Compound	System	Functional	Remark	Reaction energy of the conversion [eV]
clean (111) surface of Cu2O	reaction Cu* + WF6(g) → [1 W in Cu's place, with 5 F adsorbed]* + CuF(g) at a top Cu atom (originally bonded to 1 O), 1.24 nm² cell	r2SCAN+rVV10	not checked against measurements; another spin state is close in energy; its electronic state is in doubt; the new atom lies far from the old one's site	1.45